Simulation summary

Crystal  Functional  Remark  Al 2p3/2 binding energy (interior line, about 6 Å deep, referenced to the vacuum level, calibrated to one measured line) [eV]
fluorinated α-Al2O3(1-102), with 8.2 terminal F and 8.2 bridging F per nm²  r²SCAN ΔSCF on r²SCAN+rVV10 geometries  its lab check passed, but had no case like this; the surface is metastable, as it has a lower form; its calibration, in a metal, may not carry over  84.35